Calculated properties

PBEsol run on TaNb₂N₃ [Immm] finished: V/N = 10.6 A^3/atom
PBE+U run on GdIr4B4 [P42/n] finished: V/N = 13.0 A^3/atom
HSE06 run on platinum ditelluride (PtTe₂), ultrathin sheet finished: conduction band minimum below the vacuum level = 4.00 eV
vdW-DF-cx run on KLaSn₂O₆ [P4/mmm], +2.4% biaxial strain in the (001) plane finished: calculated VBM–CBM gap = 1.12 eV